Q: What does r²SCAN ΔSCF on r²SCAN+rVV10 geometries give for a surface Ir atom (bonded to 9 Ir, and to Cl of the adsorbate; level with the adsorbate-free surface's top heavy atom; one of 4 alike) beside reacted WOCl4 (split into Cl3OW (on Ir) and Cl (on Ir)) on bare Ir(111) (coverage 0.98 per nm²) (remark: its lab check passed, but had no case like this; other products may be lower)?
A: The E_B(Ir 4f7/2) (E_F = 0, calibrated to one experimental line) is 60.47 eV, the Ir 4f7/2 CLS relative to the substrate component is -0.33 eV, the Ir 4f7/2 core-level shift excluding final-state screening, relative to the same line of the substrate is -0.33 eV and the Ir 4f7/2 final-state shift vs. the substrate line is 0.00 eV.